[r2SCAN] Au substituting for Si at the Σ19 (331)[1-10] symmetric tilt grain boundary in diamond-cubic Si, substituting for Si 2.2 Å from the boundary plane, charge 0, one solute atom per 0.97 nm² (remark: not checked against measurements): segregation energy from a substitutional site in bulk Si (negative if bound) = -0.44 eV